At the ωB97M-V//ωB97X-D3(BJ) level, the electron-impact fragmentation of SiH2ClI gas into the cation SiH2I⁺ and the atomic anion Cl⁻ (remark: not checked against measurements) shows an Eth (thermochemical, 0 K) of 8.62 eV.
At the scalar-relativistic r2SCAN level, a single gas-phase pair of neutral Sc and Te atoms (for the lowest-energy unrestricted determinant found) shows a number of excess majority-spin electrons at a distance of 0.25 Å of 1, a number of excess majority-spin electrons at a distance of 0.35 Å of 1, a number of excess majority-spin electrons at a distance of 0.4 Å of 1, a number of excess majority-spin electrons at a distance of 0.45 Å of 1, a number of excess majority-spin electrons at a distance of 0.5 Å of 1 and a number of excess majority-spin electrons at a distance of 0.6 Å of 1.